Simulation summary

We ran LAK on r2SCAN geometries on a Zn atom (bonded to 4 O; 3.59 Å from the defect) at an O vacancy (charge 0; the missing O was bonded to 3 In and 1 Ga; nearest metals In at 1.6 Å, In at 2.2 Å, In at 2.5 Å, Ga at 2.6 Å and Zn at 3.4 Å) in InGaZnO4 in a low-density amorphous state at 4.75 g/cm³ (remark: such values missed their lab check; a learned potential made the glass) and found that its C_Q(⁶⁷Zn) is 32.2 MHz.